HSE06 gives Cs18Cu5O6Te6 (P1) a band gap by HSE06 of 0.58 eV.
PBE predicts that Na8LiTe (Cmcm) has an energy of formation of -0.3 eV/atom.
r2SCAN predicts that S2O7I3Cl3 (P1) has an electronic permittivity by r2SCAN of 3.48.
r2SCAN+rVV10 gives K2Na2PdSe3 (Cmcm) a density of 3.55 g/cm³ and a cohesive energy of 3.14 eV/atom.
PBE predicts that Cu7Sn3S10 (C2) has a net moment of 0.0 μB/atom.
HSE06 predicts that CaBi2I4 (P21/m) has a computed band gap of 1.4 eV.
r2SCAN gives LiHfSn (P6_3/mmc) a shear modulus of 66.8 GPa.
r2SCAN gives RhPdIn2 (Fm-3m) a density of 10.76 g/cm³, an energy above competing phases of 31 meV/atom, a cohesive energy of 4.10 eV/atom and a states at Fermi level of 0.49 per eV per atom.
r2SCAN gives WReO4 (P2_1) a net moment of 0.0 μB/atom.
r2SCAN predicts that Ti4VAlTe2 (I4/mcm) has a density of 6.30 g/cm³, an energy above competing phases of 73 meV/atom, a cohesive energy of 4.43 eV/atom and a states at Fermi level of 0.99 per eV per atom.
r2SCAN+U predicts that LiMnVO4 (Cmcm) has a computed least direct gap of 2.57 eV.
r2SCAN gives GdCr2Si2 (I4/mmm) a density of 6.12 g/cm³, an energy above competing phases of -82 meV/atom, a cohesive energy of 4.61 eV/atom and a states at Fermi level of 0.45 per eV per atom.
PBE predicts that LaSmAsTe (P2_1/m) (remark: 4f moments left out) has a net moment of 0.0 μB/atom.
r2SCAN predicts that W3MoO8 (P3m1) has an energy of formation of -2.0 eV/atom.
a learned potential, in random cells that it relaxed and DFT didn't predicts that KNaV2N4 (Pmma) (pair: K Na) has an ordering energy by a learned potential of -7 meV per atom.
r2SCAN gives CaRhF7 (Imma) a density of 2.94 g/cm³ and a cohesive energy of 3.94 eV/atom.
r2SCAN gives V2FeBe3 (P6_3/mmc) a shear modulus of 111.2 GPa and a Young's modulus of 265 GPa.
HSE06 (with PBE's spin-orbit coupling added) predicts that Tl2PdCl4 (P4/mmm) (gap: HSE06, wavelength: 1550, thickness: 500) has a computed excess of the least direct gap over the band gap with spin-orbit coupling of 0.79 eV.
r2SCAN predicts that LiOsGe (Pnma) has an energy of formation of -0.1 eV/atom.
PBE predicts that YNb3O6 (P6322) has a volume of 13 Å³/atom.
r2SCAN gives La2NiGaI (P-6m2) a net moment of 0.0 μB/atom.
PBE predicts that NbVC2 (R-3m) has a density of 6.86 g/cm³, an energy above competing phases of 96 meV/atom, a cohesive energy of 7.47 eV/atom and a states at Fermi level of 0.43 per eV per atom.
r2SCAN+rVV10 gives NaAu3HfSe4 (P-43m) a density of 7.80 g/cm³, an energy above competing phases of 185 meV/atom and a cohesive energy of 3.95 eV/atom.
PBE gives Hf2RhPd2Si2 (Pbam) a volume of 16 Å³/atom.